Computed values

titanium monoselenide (TiSe) (space group Pnma, No. 62), (100) face, 12.8 Å thick
functional: PBE
WF: 4.70 eV

FeCoNi (space group I4mm, No. 107), (100) face, 6.1 Å thick
functional: r2SCAN
WF: 4.27 eV

HfSTe, neutral S vacancy (V_S) in a sheet, 36-atom supercell
functional: PBEsol
remark: doubtful
WF: 4.49 eV

LiAl3, (111) thin film, approx. thickness 12 Å, In instead of the outermost Al
functional: r²SCAN+D4
WF: 3.90 eV

WMo (space group Cmme, No. 67), (110) face, 9.0 Å thick
functional: PBE+rVV10L
WF: 4.21 eV

calcium disilicide (CaSi2), (11-20) thin film, approx. thickness 8 Å, Mg instead of the outermost Ca
functional: r2SCAN
WF: 4.69 eV

VWN2 (space group Imm2, No. 44), (100) face, 9.8 Å thick
functional: BLYP
WF: 4.22 eV

RuCoCu2 (space group P3m1, No. 156), (11-20) face, 7.7 Å thick
functional: r2SCAN
remark: doubtful
WF: 4.35 eV

MnP-type ZrTe (space group Pnma), (100) surface, 3.7 Å film
functional: PBE
WF: 4.35 eV

BeGePAs (space group R3m, No. 160), (11-20) face, 5.6 Å thick
functional: LDA
WF: 5.45 eV

L1₁-ordered PtCu, (10-10) face, 5.5 Å thick
functional: PBE
WF: 5.08 eV

Ta2Si, (101) film, about 10 Å thick
functional: LDA
WF: 4.02 eV

PtCuAl2 (space group P21, No. 4), (001) face, 14.5 Å thick
functional: PBEsol
WF: 4.57 eV

TiCrC2 (space group R-3m, No. 166), (11-20) face, 4.4 Å thick
functional: PBEsol
remark: doubtful
WF: 4.35 eV

molybdenum (Mo), (311) face, 3.8 Å thick
functional: PBEsol
WF: 4.27 eV
expt.: Mo (bcc, Im-3m): work function 4.3 eV (approximate)

CaMg (space group Cmmm, No. 65), (100) face, 3.9 Å thick
functional: PBE
WF: 3.01 eV